low-density amorphous InGaZnO4 (5.53 g/cm³), metal atom (of those within 4 Å) whose 1s level changes most at an O vacancy (charge +2) by HSE06 ΔSCF on r²SCAN geometries (remark: not checked against measurements; a learned potential made the glass; without the cell's charged background, about 0.2 eV higher per unit of positive charge; some sites include a lasting rearrangement of the glass) -> average In 3d chemical shift for indium bonded to 4 O (7 sites, relative to the mean indium binding energy in the defect-free film) 0.75 eV, average In 3d chemical shift for indium bonded to 5 O (6 sites, relative to the mean indium binding energy in the defect-free film) 0.40 eV, average Zn 2p chemical shift at 8 zinc sites from the mean zinc binding energy in the defect-free film 0.89 eV, minimum Zn 2p core-level shift (CLS) across 8 Zn sites, referenced to the mean Zn binding energy in the defect-free film 0.65 eV, maximum ΔEB(Zn 2p) over 8 Zn-occupied sites, referenced to the mean for Zn in the defect-free film 1.19 eV
amorphous Ga-Zn oxide (Ga:Zn = 1:2), Zn atom (neighbours O at 1.96, 1.98, 1.99 and 2.20 Å; nearest metal Zn at 2.87 Å; 1.9 Å from the defect) at an O vacancy (charge +1; the missing O was bonded to 1 Ga and 2 Zn; nearest metals Ga at 1.7 Å, Zn at 1.9 Å, Zn at 2.3 Å, Ga at 3.0 Å and Ga at 3.5 Å) by HSE06 on r²SCAN geometries (remark: a learned potential made the glass; this form is never the stable one in HSE06) -> s-like net spin within the atom's PAW radius 0.022 electrons, atomic p spin population (PAW sphere) 0.028 electrons, d-orbital spin population in the atom's PAW sphere 0.010 electrons
BH3* → BH2* + H* on Mo(110) precovered with 10.7 F/nm², slab area 1.12 × 10⁻¹⁴ cm² per cell by harmonic transition-state theory on optB88-vdW//rev-vdW-DF2 (remark: the same calculation in rev-vdW-DF2 missed its lab check on clean surfaces' barriers; the layer has a lower arrangement that the search missed; the layer rearranges into a higher form than its reference, and a lower one may exist; any barrier to entering the layer is left out) -> log₁₀ of the reaction probability per gas-surface collision at 300 °C, without blocking by the layer 0.0
isolated Cu⁰–Sb⁰ atom pair, head-on approach along the lowest potential curve found, at the stated c.m. energy by scalar-relativistic MP2 (remark: not checked against measurements) -> closest-approach distance at 1 eV 1.849 Å, closest-approach distance at 3 eV 1.751 Å, closest-approach distance at 10 eV 1.570 Å, closest-approach distance at 30 eV 1.355 Å, closest-approach distance at 100 eV 1.100 Å, closest-approach distance at 300 eV 0.872 Å
the reaction cyclo[CH2CH2CH2CH2CH2CH2CH2CH]* → cyclo[CH2CH2CH2CH2CH2CH2CHCH]* + H* on Al/Ir-terminated IrAl(110) by r²SCAN+rVV10//rev-vdW-DF2 (remark: the same calculation in rev-vdW-DF2 missed its lab check) -> energy barrier for the surface reaction from the adsorbed initial state 0.51 eV
amorphous Al2O3 with 7.2 F/nm², reaction AlI2* + F* + SiI4(g) → AlI3* + SiFI3(g) at a top Al atom (originally bonded to 2 O and 2 F), periodic surface cell, 1.11 nm² in area by HSE06-D3(BJ)//r²SCAN+rVV10 (remark: not checked against measurements; a state may be metastable; one patch of a glass that a learned potential made; the surface is metastable, as it has a lower form) -> reaction energy ΔE for taking up the ligand 0.71 eV
the intrinsic stacking fault on (111) in a random fcc Cu0.917Pd0.083 alloy, without segregation by DFT-r2SCAN (remark: rough) -> fault-normal dilatation 0.02 Å
amorphous HfO2 surface with an OH density of 6.7 nm⁻², WCl5 adsorbed, 1.19 nm² of surface per supercell by transition-state theory on ωB97M-V//r²SCAN+rVV10 (remark: not checked against measurements; includes a rearrangement of the surface; one patch of a glass that a learned potential made) -> Arrhenius activation energy for molecular desorption (250 °C) 3.12 eV, log10 of the molecular desorption rate constant in s⁻¹ at 150 °C -19.0, log10 of the molecular desorption rate constant in s⁻¹ at 250 °C -11.9, log10 of the molecular desorption rate constant in s⁻¹ at 350 °C -7.1, log10 of the molecular desorption rate constant in s⁻¹ at 450 °C -3.6
amorphous SiO2 with 4.1 OH per nm², inhibitor layer of benzoic acid (bound by PhCOOH + OH* → C7H5O2* + H2O), 1.45 nm² cell by r²SCAN+rVV10 (remark: this method missed its lab check on layers' densities and losses; one patch of a glass that a learned potential made; the slab has a lower form) -> saturation uptake per unit area, until sites run out or further molecules gain over 0.7 eV less than the first 3.4 molecules per nm²
aqueous species Ru(C2H4NO2)(H2O)4⁺, octahedral, singlet, ligand bound by 1 amine N and 1 carboxyl O; ligand, in any protonation state: glycinate by B3LYP-D4/C-PCM with 12 explicit outer waters -> average distance from ruthenium to the coordinated carboxyl oxygen 2.070 Å, average Ru–N(amine) bond length 2.103 Å, average ruthenium–water bond length 2.176 Å, count of donated hydrogen bonds to outer-sphere water 9, total number of HBs accepted from the outer solvating waters 5
subsurface O interstitial in Ir(111), O: 1.7 at./nm², strongest-binding site ≤ 2.15 Å deep by rev-vdW-DF2 -> largest host-lattice atomic displacement u_max 0.42 Å, lattice distortion energy of the host 2.19 eV
β-Si3N4(0001) (NH2: 6.0 nm⁻², NH: 6.0 nm⁻²), etch step (*N)2(*NH)SiF + HCl(g) + NH3(g) → (*N)2SiClF···*NH2 + NH3(g) (HCl adding across the Si-N back bond (to *NH), with NH3 as the proton's relay), simulation box with 1.50 nm² in-plane area by HSE06-D3(BJ)//r²SCAN+rVV10 with a CCSD(T) cluster correction (remark: r2SCAN+rVV10 missed its lab check on barriers; a higher saddle may lie on the way; the saddle covers only a later part of the step; the saddle covers only part of the step) -> energy barrier for the reverse reaction, starting from an intermediate 1.97 eV
F-43m SiGe containing 8.7×10²⁰ cm⁻³ of In_Ge defects (3.7% of Ge sites), alloy with chemical order, periodic uncharged dopants, r2SCAN-optimized lattice of the undoped material, site-symmetry group -43m by DFT-r2SCAN (remark: not checked against measurements) -> mean radius R1 of the first coordination shell of In 2.508 Å, displacement of the In atom from its ideal lattice site 0.00 Å, average nearest-neighbor distance of the replaced atom in the undoped crystal 2.402 Å
vacuum-separated Hf0.5Zr0.5O2 (110) slab containing 8 cation planes and constructed from the non-centrosymmetric orthorhombic structure (space group Pca2_1), P along c, Hf and Zr ordered on alternate planes, 1 NH substituted for as many O per 37 Å² on each face by one-shot HSE06 on r²SCAN+rVV10 orbitals and geometries (remark: not checked against measurements; sensitive to the arrangement of H; the k-mesh can miss a band edge) -> VBM depth below the mean vacuum level of the two faces 6.09 eV, χ (mean of both faces) 1.19 eV, calculated energy band gap (counting any surface states) 4.90 eV
nonpolar layered hexagonal GaN in which the layers are held flat, beryllium substitutes for 18.8% of the cations and 6.25% of the nitrogen sites are left empty to compensate, σ = 0, single SQS configuration, Ga39Be9N45 by DFT-PBEsol (remark: not checked against measurements) -> ΔE relative to wurtzite 386.6 meV per formula unit
MoOCl4 + BCl3 → Mo(BCl2O)Cl5 (addition, gas phase) by CCSD(T)//ωB97X-D3(BJ) (remark: not checked against measurements) -> ΔrH(298 K) 47.9 kJ/mol